## Cu1 O2 Y1 (space group I4₁/amd)
r2SCAN+U results
formation energy: -2.6 eV per atom

## (112̄3) Cs1 O9 Rb1 Si4 surface (space group P6₃)
DFT-r2SCAN results
remark: perhaps lowered by a distortion
surface energy: 1.3 J/m²

## Ag2 Hf1 O6 Te1 (space group P3̄1c)
DFT-r2SCAN results
formation energy: -1.6 eV per atom

## (110) B2 Pd3 Pt1 surface (space group P2₁), slab: large
the study of adsorption in BEEF-vdW (on RPBE's structures) results
spread of the adsorption energy of H over BEEF-vdW's ensemble: 0.09 eV
spread of the adsorption energy of S over BEEF-vdW's ensemble: 0.15 eV
spread of the adsorption energy of H less that of S over BEEF-vdW's ensemble: 0.10 eV

## B3 Be2 Cu3 Te8 (space group Pc)
DD-RSH-CAM with spin-orbit coupling results
computed band gap: 1.6 eV

## CuAlTe2 (space group Pca21)
r2SCAN+rVV10 results
computed band gap: 1.1 eV
measured: CuAlTe2 (chalcopyrite, I-42d): band gap 2.06 eV (300 K)

## Zn2Ni11O13 (space group Immm)
DFT-HSE06 results
largest atomic moment: 1.69 μB
magnetisation: 0.00 T
lead of parallel spins over the best other order: -93 meV per magnetic atom

## Be2 S1 Te1 (space group Pna2₁)
r2SCAN+rVV10 results
bulk modulus: 77 GPa

## Ag12 Ge6 O1 S12 (space group P1)
DFT-r2SCAN results
computed band gap: 1.5 eV

## Co1 Ni4 Sc4 Si1 (space group P4/m)
DFT-r2SCAN results
formation energy: -0.5 eV per atom

## Pd6Ge2Bi (space group P-62m)
DFT-r2SCAN results
adsorption energy of H by r2SCAN: -0.36 eV

## GaS (space group R-3m), (0001) surface
DFT-r2SCAN results
surface energy: 0.0 J/m²

## Al3 Cu2 Pd1 Rh1 Zn1 (space group P4/nmm)
DFT-r2SCAN results
shear modulus: 52 GPa
Young's modulus: 140 GPa

## Cs2 Mg3 S4 (space group Ibam)
r2SCAN+rVV10 results
density: 3.13 g/cm³
energy above competing phases: -25 meV/atom
cohesive energy: 3.79 eV/atom

## Li3VSe4 (space group I-42m)
r2SCAN+rVV10 results
shear modulus: 8 GPa
Young's modulus: 23 GPa

## C3 La2 N6 (space group C2/m)
DFT-HSE06 results
computed least direct gap: 3.85 eV
computed band gap with spin-orbit coupling: 3.83 eV
density: 4.01 g/cm³
energy above competing phases: -297 meV/atom

## defect chalcopyrite mercury thiogallate (space group I4̄)
DFT-HSE06 results
computed least direct gap: 2.70 eV
computed band gap with spin-orbit coupling: 2.68 eV
measured: smallest direct gap 2.84 eV (thiogallate, 300 K, optical), band gap 2.84 eV (single crystal, photoelectric measurements)

## Mg8TcCd8Sn15As32 (space group P-4)
r2SCAN+rVV10 results
largest atomic moment: 0.58 μB
magnetisation: 0.00 T
lead of parallel spins over the best other order: -1 meV per magnetic atom

## B26 Li1 N26 (space group P1̄)
r2SCAN+D4 results
density: 2.34 g/cm³
energy above competing phases: 32 meV/atom

## Ba1 La2 O4 (space group R3̄m)
r2SCAN+rVV10 results
density: 6.45 g/cm³
energy above competing phases: 15 meV/atom
cohesive energy: 6.63 eV/atom

## Mo1 N3 V1 (space group Cmcm)
DFT-r2SCAN results
density: 6.44 g/cm³
energy above competing phases: 169 meV/atom
cohesive energy: 5.57 eV/atom
states at Fermi level: 0.41 per eV per atom

## Ag16 Cd7 I2 Mn2 S6 Sn7 Te24 (space group Cm)
r2SCAN+rVV10 results
shear modulus: 12 GPa
Young's modulus: 33 GPa

## Ge1 N1 Na1 (space group P6₃mc)
a fit to the RPA's screening (on r2SCAN's bands) results
inverse range of the screening: 1.25 Å⁻¹

## In4 Se5 Te1 (space group Imma)
r2SCAN+rVV10 results
shear modulus: 17 GPa
Young's modulus: 46 GPa